DFT results

Task: estimate the HSE06 result for N on O's site in bixbyite In2O3 (space group Ia-3) (charge +2, spin 1/2, about C1 symmetry, nucleus: In with 5 O at 2.09 to 2.21 Å and 1 N at 2.32 Å, 2.32 Å from the atom with the most spin) (remark: the isotropic part lacks core polarization).
Answer: A(¹¹⁵In) principal value (smallest in magnitude) -193 MHz, ¹¹⁵In A-tensor principal component (middle in magnitude) -228 MHz and ¹¹⁵In hyperfine A-tensor eigenvalue with the largest absolute value -236 MHz